First-principles data

MgO(111) bearing 13.1 bridging OH per nm², band of the O-H stretch of weakly hydrogen-bonded OH bonded to three Mg (2 modes per cell) at the reacting site after the step O-H* + Hf(NMe2)4 → O-Hf(NMe2)3* + HNMe2, 0.9 nm² supercell by r2SCAN+rVV10 (remark: such values missed their lab check in r2SCAN+rVV10; the product may have lower forms) → intensity-weighted mean harmonic frequency 3892 1/cm, harmonic frequency ω of the deuterated analog (D for H) 2833 1/cm
amorphous SiO2 with a surface OH density of 4.1 nm⁻², band of the bend of CH bonded to two C and Ru (mixed with the C-C stretch of CH bonded to two C and Ru; the 2nd highest in wavenumber of 4 such; 2 modes per cell) at the reacting site before the step O-H* + O-Ru(C5H5)* → (O)2Ru* + CpH (earlier: RuCp2 binds at O-H and loses Cp as CpH), 1.5 nm² supercell by r2SCAN+rVV10 (remark: such values missed their lab check in r2SCAN+rVV10; one small patch, and a learned potential made the glass) → intensity-weighted mean harmonic frequency 1063 1/cm